{"compound": "monoclinic C6H8N2O4S", "space_group": "P21/m", "method": "SevenNet-0+D3(BJ) (machine-learned potential)", "min. optical phonon freq. at Γ (imag. as negative) [1/cm]": -28.14}
{"compound": "Y3RhAgPdGa3", "space_group": "P-6", "system": "+1.5% uniaxial strain along [11-20]", "method": "DFT-PBEsol", "DOS within ~0.2 eV of EF [states/eV per atom]": 0.768, "total energy per atom referenced to zero strain [meV/atom]": 1.073, "σ_uniaxial (tensile > 0) [GPa]": 1.015}
{"compound": "La2ScInN", "space_group": "P4/mmm", "method": "BEEF-vdW", "average volume per atom [Å3/atom]": 24.6}
{"compound": "tetragonal La5Ag4Al", "space_group": "P4/mmm", "method": "PET-OMAD-S (machine-learned potential)", "Voigt–Reuss–Hill shear modulus [GPa]": 8.75, "Young's modulus (Voigt–Reuss–Hill average) [GPa]": 24.87, "elastic stiffness coefficient c11 [GPa]": 52.52, "elastic stiffness coefficient c12 [GPa]": 50.20, "elastic stiffness coefficient c13 [GPa]": 54.58, "elastic stiffness coefficient c33 [GPa]": 64.41}
{"compound": "monoclinic C2H2Cl4", "space_group": "P21/c", "system": "at a pressure of 1 GPa", "method": "HSE06+D3(BJ)", "calculated minimum direct band gap [eV]": 6.648}
{"compound": "cubic Fe2MnPd", "space_group": "Fm-3m", "system": "at a pressure of 5 GPa", "method": "DFT-PBEsol", "remark": "doubtful", "average volume per atom [Å3/atom]": 12.0}
{"compound": "triclinic KAgHgS2", "space_group": "P-1", "method": "SevenNet-0 (machine-learned potential)", "average volume per atom [Å3/atom]": 28.6}
{"compound": "ErV2", "space_group": "P6/mmm", "method": "HISS", "remark": "doubtful", "DOS within ~0.2 eV of EF [states/eV per atom]": 0.449}
{"compound": "In2GaAlN4", "space_group": "Imm2", "method": "mTASK", "calculated VBM–CBM gap [eV]": 1.28}
{"compound": "rhombohedral caesium oxide", "space_group": "R-3m", "method": "DFT-HSE06", "calculated minimum direct band gap [eV]": 2.115}
{"compound": "triclinic C20H13Br2N", "space_group": "P-1", "method": "rVV10", "remark": "doubtful: two programs disagree under rVV10", "harmonic mean of the directional hole effective masses [m₀]": 7.804}
{"compound": "Nb2Mo3Ru3", "space_group": "Cmmm", "method": "DFT-PBEsol", "DOS within ~0.2 eV of EF [states/eV per atom]": 0.892}